| Formula | System | Method | Remark | Result |
|---|---|---|---|---|
| transition state of the gas-phase reaction Ru(C2H5)Cp(CO)2 + Si(NH2)4 → Ru(C2H5)(NH2)(CO)2 + Si(NH2)3(cyclo[CHCHCHCHCH]) | singlet path, step 2 of 2; second reactant: a molecular model of an amino group; surface modeled: silicon nitride | ωB97X-D3(BJ) | another of the model's groups binds in the highest saddle, which may lie too low | magnitude of the imaginary frequency 135 cm-1; Ru-N distance (additional bond between the two reactants) 2.25 Å; Ru-N Mayer bond order (additional bond between the two reactants) 0.36; total Hirshfeld charge on the first reactant's atoms 0.03 e |
| transition state of the gas-phase oxidative addition CuCp + SiH4 → CuH(SiH3)Cp | on the triplet surface | ωB97X-D3(BJ) | - | magnitude of the imaginary frequency 304 cm-1; total Hirshfeld charge on the first reactant's atoms 0.27 e; net spin population on the first reactant's atoms 1.44 |